Crystal	Symmetry	Case	Functional	Average volume per atom [Å^3/atom]
CdHgZn2Te4	Pmm2	Pm order with 62% unlike pairs	Stillinger-Weber (force field)	31.0